{"formula": "diamond-cubic Ge", "sg": "#227", "case": "As–O complex (As(Ge)–O(i)), defect charge +1, point-group symmetry C1, measured lattice constants", "xc": "HSE06", "mean O–Ge distance over 2 neighbors of the defect O atom in a 64-site cell with one k-point [angstrom]": 1.762}